With r²SCAN+rVV10, we obtain for 1T-HfS2 monolayer, free-standing, with adjacent upper-face and lower-face S vacancies at minimum separation and one Nb atom (in its adsorbed configuration) (remark: the spin state depends on the k-mesh) a Hirshfeld moment on Nb of 0.03 μB and a total magnetic moment of 1 μB.
With one-shot HSE06 on r²SCAN+rVV10 orbitals and geometries, we obtain for an unsupported ultrathin film of rutile-phase TiO2 (P42/mnm) consisting of 6 cation planes parallel to (101) (2×1 cell with per-face substitution 1 × (3 O ⟶ 2 N), 50 Å² cell area) (remark: not checked against measurements; the k-mesh can miss a band edge) a mean IE of the two faces of 7.86 eV.
With RPBE, we obtain for the carbon-vacancy pair (C_i–V_Lu) in Al3Lu (Pm-3m, cubic) (remark: not checked against measurements) a formation energy relative to the most stable C site in the extreme Al-rich limit, where a native defect has zero formation energy of 0.17 eV, a formation energy relative to the most stable C site in the extreme Lu-rich limit, where a native defect has zero formation energy of 2.66 eV and a defect formation energy relative to the lowest-energy C site, with chemical potentials halfway between their extremes of 1.41 eV.
With rev-vdW-DF2//r²SCAN+rVV10, we obtain for the reaction Al* + 3 F* + iPrOH(g) → Al vacancy + AlF2(OiPr)(g) + HF(g) at a top Al atom (originally bonded to 6 F) on sixfold-coordinated site on the α-AlF3 (01-12) surface (1.92 nm² surface cell) (remark: r2SCAN+rVV10 missed its lab check on which materials etch) an overall reaction energy per atom removed of 5.26 eV.
With r²SCAN molecular dynamics, we obtain for one impact of a neutral 15 eV Ar atom on bare GaN(10-10) (incident along the normal, on a line that passes 1.79 Å from N at the top and 1.80 Å from Ga 0.3 Å below the top, slab at 0 K, depths below the host's highest atom, negative above it) (remark: one trajectory, not a mean) a ΔE_pot at 1.3 fs of -0.04 eV, a ΔE_pot at 8.9 fs of -0.02 eV, a ΔE_pot at 16.5 fs of 0.40 eV, a ΔE_pot at 24.2 fs of 2.28 eV, a ΔE_pot at 34.2 fs of 8.06 eV and a ΔE_pot at 38.1 fs of 10.07 eV.
With HSE06-D3(BJ)//r²SCAN+rVV10, we obtain for the reaction Ge-H* + ZrCp(NMe2)3 → Ge-Zr(C5H5)(NMe2)2* + HNMe2 (ligand exchange on a hydrogen-ended surface) on H-terminated Ge(100)-(2×1) with one H per dimer atom (1.28 nm² surface cell) (remark: not checked against measurements) an E_ads of the unreacted molecule (negative = bound) of -0.83 eV, a reaction energy with both reactants and products at infinite separation of -0.94 eV, a reaction energy excluding product desorption (separated reactants to adsorbed products) of -1.38 eV and a desorption energy of the gaseous product of 0.44 eV.
With PBEsol on HSE06 geometries, we obtain for the magnesium-vacancy pair (Mg_Hf–V_O) in HfO2 (hafnium oxide) (Pca21, orthorhombic) (charge -1, spin 1/2, on the O site with 3 Hf at a mean 2.10 Å, about C1 symmetry, nucleus: O with 2 Hf at 2.00 to 2.08 Å and 1 Mg at 2.12 Å, 3.18 Å from the atom with the most spin) (remark: the electron may be partly the host's own; the sign means little, as η is near 1) a ¹⁷O nuclear quadrupole coupling e²Qq/h of 0.84 MHz.
Calculations on free-standing monolayer 1H-MoS2 with one Nb_Mo substitutional defect and one adsorbed W atom with HSE06+rVV10 on r²SCAN+rVV10 geometries (remark: not checked against measurements; the path crosses beside the opening; a trap on the path costs more to leave; assumes that the spin changes freely) yield a through-plane migration barrier across the sheet from the landing site of 1.28 eV.
Calculations on the reaction Si-N + HCl → Si-Cl + H-N of one molecule with one Si-N bond in Hf2Si2O5N2 glass (for a single 1.7 Å bond selected for its low transition-state energy, attacked Si coordinated by 3 O and 1 N, leaving N by 2 Si and 2 Hf at 88°, 121° and 142° to that bond) with transition-state theory on r²SCAN+rVV10 (remark: not checked against measurements; a learned potential made the glass; the search is unsure in glasses with a metal; the highest of 2 saddles; includes the molecule's move from another atom, where it may react more easily; the attacked bond doesn't fully break; no tunnelling or back reaction) yield a log₁₀ k (k in s⁻¹, from the reactant complex, 400 °C) of 8.8 and a log₁₀ k (k in s⁻¹, from the reactant complex, 900 °C) of 10.5.
Calculations on a substitutional erbium impurity at the aluminum site (Er_Al) in ordered In0.75Al0.25As (P-43m, cubic) (ordered alloy, elemental reference states for all atomic chemical potentials) with r²SCAN+rVV10 with HSE06 band edges (remark: the guest's 4f shell is frozen; not checked against measurements) yield a formation energy for EF in the middle of the band gap of -0.76 eV and a defect charge state q (EF at midgap) of 0.00 e.
Calculations on helium diffusing interstitially in WSi2 (tungsten disilicide) (I4/mmm, tetragonal) (highest value over in-plane directions of (001), 1 bar of He, hypothetical dilute solution without any compound forming) with r²SCAN + harmonic transition-state theory (remark: not checked against measurements) yield a log₁₀ of the permeability Φ (atoms m⁻¹ s⁻¹) at 100 °C of -71.0, a log₁₀ of the permeability Φ (atoms m⁻¹ s⁻¹) at 400 °C of -32.2 and a log₁₀ of the permeability Φ (atoms m⁻¹ s⁻¹) at 800 °C of -14.1.
With PBE0-D3(BJ)/SMD//B3LYP-D4, we obtain for aqueous-phase scission of the silicon–tin bond in SiH2(OH)-SnH3 (a molecular model for SiGeSn) by the F⁻ ion (3 additional explicit water molecules, 1 M etchant, associative mechanism) (remark: this method missed its lab check; the change with temperature is unreliable; rough, as its top isn't a saddle) a log10 k (Eyring, per bond, k in s⁻¹, 80 °C, 1 M etchant) of 5.4.
Calculations on an O atom (neighbours Ga at 1.88 Å (which has 5 O), In at 2.07 Å (5 O), In at 2.22 Å (6 O); 3.53 Å from the defect) at an O vacancy (charge +2; the missing O was bonded to 2 In and 1 Ga; nearest metals Ga at 2.6 Å, In at 2.6 Å, In at 2.8 Å, In at 3.2 Å and In at 3.4 Å) in amorphous indium-gallium oxide (2:1 In:Ga) with r²SCAN ΔSCF (remark: not checked against measurements; a learned potential made the glass; includes a lasting rearrangement of the glass; without the cell's charged background, about 0.2 eV higher per unit of positive charge) yield a ΔEB(O 1s) with respect to the pristine-film O average of -0.21 eV.
Calculations on the band of the C-H stretch of CH3 bonded to N (the 2nd highest in wavenumber of 7 such; 2 modes per cell) at the reacting site after the step Ta(NMe2)5 → Ta(NMe2)4* + NMe2* on bare Ru(0001) (1.0 nm² cell) with r²SCAN+rVV10 (remark: not checked against measurements; the product may have lower forms) yield an IR intensity per cell from the dynamic dipole normal to the surface of 4.8 km/mol.
Calculations on gallium diffusing by the vacancy mechanism in Al3Ni2 (P-3m1, trigonal) (replacing nickel, with a nickel-site vacancy as its partner) with r²SCAN yield a net atomic charge of Ga from Bader analysis, lowest-energy state of -1.46 e, a local magnetic moment on Ga in the most stable configuration of 0 μB, a relaxation volume in the lowest-energy state of 4.6 Å3, a shortest Ga–Al interatomic distance in the most stable configuration of 2.52 Å and a shortest Ga–Ni interatomic distance in the most stable configuration of 2.59 Å.
Calculations on a C atom (bonded to 3 H and C; one of 4 alike) of intact adsorbed Hf(OEt)4 on amorphous SiO2 with 4.1 Si-CH3 per nm² (coverage 0.34 per nm²) with PBEsol ΔSCF on r²SCAN+rVV10 geometries (remark: not checked against measurements; one small patch, and a learned potential made the glass) yield a core-level C 1s binding-energy shift (relative to C bonded to 3 H and C in gaseous Hf(OEt)4) of -0.99 eV.
With ωB97M-V/SMD//B3LYP-D4, we obtain for aqueous-phase Zn–O bond scission by HF in the Zn(OH)(H2O)2–OSn(OH)3 cluster model of In-, Ga-, Zn- or Sn-based oxides (IGZO, ITO, etc.) (with 3 extra explicit water molecules and 1 M etchant, route where the new group first attaches to the metal) (remark: this method missed its lab check; the change with temperature is unreliable; the metal has fewer neighbors than in many solids, so may react far more easily than its film; the metal may hold too few waters; ωB97M-V's barriers on metals are below measured ones; forms with a further bridge, which can be much lower, were left out) a log10 k (Eyring, per bond, k in s⁻¹, 80 °C, 1 M etchant) of 6.2.
Calculations on an N atom (bonded to H, N and C; donating an H bond to O) of intact adsorbed benzotriazole on hydroxylated monoclinic ZrO2(-111), with 4.5 bridging OH per nm² (coverage 0.75 per nm²) with r²SCAN ΔSCF on r²SCAN+rVV10 geometries (remark: not checked against measurements; at best metastable, as a reacted form is lower; a bond of the surface opens) yield a core-level N 1s binding-energy shift (relative to N bonded to H, C and N in gaseous benzotriazole) of -1.52 eV, an initial-state part of the N 1s shift (relative to N bonded to H, C and N in gaseous benzotriazole) of -0.18 eV and a final-state (screening) part of the N 1s shift (relative to N bonded to H, C and N in gaseous benzotriazole) of -1.34 eV.
Calculations on the reaction Rh(acac)(CO)2* → Rh(acac)(CO)* + CO* on Rh(211) precovered with 4.5 Si per nm² (1.78 nm² cell, acac: acetylacetonate) with harmonic transition-state theory on RPBE//rev-vdW-DF2 (remark: may be too fast, as any rise to the separated fragments isn't counted) yield a log10 of the forward rate coefficient in s⁻¹ at 200 °C of 3.1, a log10 of the forward rate coefficient in s⁻¹ at 300 °C of 4.6, a log10 of the forward rate coefficient in s⁻¹ at 400 °C of 5.7 and a common logarithm of the reaction probability per molecule striking the surface from the gas at 300 °C of -8.6.
With ωB97M-V//ωB97X-D3(BJ), we obtain for the reactant complex of the gas-phase protolysis WO(OH)3Cl + H2O → WO(OH)4 + HCl (singlet) (remark: not checked against measurements) a H_rel (298 K, separated reactants as zero) of -55.4 kJ/mol.
With ωB97X-D3(BJ), we obtain for the transition state for the gas-phase protolysis reaction SiHCl3 + CH3SH → SiHCl2SCH3 + HCl (singlet pathway) an absolute frequency of the imaginary mode of 504 cm-1 and a sum of Hirshfeld atomic charges Σq over the fragment from reactant 1 of -0.33 e.
With HSE06 ΔSCF on r²SCAN+rVV10 geometries, we obtain for an O atom (bonded to C, and to In of the surface; accepting an H bond from O) of intact adsorbed hexafluoroacetylacetone (enol) on InP(110) (clean surface) (surface coverage 0.68 nm⁻²) (remark: its lab check passed, but had no case like this) an O 1s binding energy (referenced to the vacuum level of the adsorbate-free surface, calibrated to one measured line) of 535.96 eV.
Calculations on a Cl atom (in Cl3Si; bonded to Si, and to Ti of the surface; one of 4 alike) of the adsorbed product of the step Si2Cl6 → SiCl3* + SiCl3* (SiCl3 = trichlorosilyl) on TiN(100) (clean surface) (surface coverage 0.86 nm⁻²) with r²SCAN on r²SCAN+rVV10 geometries (remark: the product may have lower forms) yield a Bader atomic charge q(Cl) in the electronic ground state of -0.75 e, an atoms-in-molecules (AIM) charge on Cl with the core vacancy present and its charge counted of -0.07 e and a ΔN_Bader of the adsorbate (core-hole state minus ground state, overestimates charge transfer) of 0.51.
With ωB97X-D3(BJ), we obtain for the post-reaction complex of the ligand exchange Al(CH3)2Cl + SiF4 → Al(CH3)ClF + SiF3CH3 in the gas phase (spin multiplicity 1) a scissile Al–C bond distance of 3.68 Å, a Mayer bond order of the Al–C bond broken in the reaction of 0.00, a scissile Si–F bond distance of 3.04 Å, a Mayer bond order of the Si–F bond broken in the reaction of 0.04, a d(Al–F) for the bond formed by the reaction of 1.68 Å and a bond order (Mayer) of the Al–F bond formed on going from reactants to products of 0.99.